r2SCAN+rVV10 predicts that the clean Rh(111) surface after uptake of 1.3 N atoms/nm² (0.75 nm² cell) (remark: from a provisional projection; its electronic state is in doubt; r2SCAN+rVV10's magnetism here may be an artefact) has an initial-state average ICOHP of the back bonds to Rh left unbroken, for surface Rh that gains 1 added N neighbours of -1.27 eV and a mean ICOHP per intact Rh–Rh back bond in the modified surface, surface Rh carrying 1 added N of -1.06 eV.